Computed values

Calculations on hexagonal Ta₂SiC (P6₃/mmc) with r2SCAN yield a G-modulus of 120 GPa and an elastic modulus of 309 GPa.
With r2SCAN, we obtain for monoclinic Ga₂Sr₃N₄ (C2/c) a G-modulus of 55 GPa and an elastic modulus of 139 GPa.
With r²SCAN+rVV10, we obtain for orthorhombic Rh₃Te₂ (Cmcm) a G-modulus of 59 GPa and an elastic modulus of 158 GPa.
With r²SCAN+U+rVV10, we obtain for monoclinic Ni₂LiNaI₂O₁₂ (P2) a G-modulus of 43 GPa and an elastic modulus of 110 GPa.
Calculations on tetragonal Cd₂TeS (P4̄m2) with r²SCAN+rVV10 yield a G-modulus of 14 GPa and an elastic modulus of 39 GPa.
With r²SCAN+rVV10, we obtain for hexagonal Al₅Ca₃Sr₄ (P6₃/mmc) a G-modulus of 17 GPa and an elastic modulus of 42 GPa.
Calculations on hexagonal Zr₂Pa (P6̄m2) with r²SCAN+rVV10 yield a G-modulus of 48 GPa and an elastic modulus of 122 GPa.
With r2SCAN, we obtain for BiNbO4 (P-1) a G-modulus of 49 GPa and an elastic modulus of 123 GPa.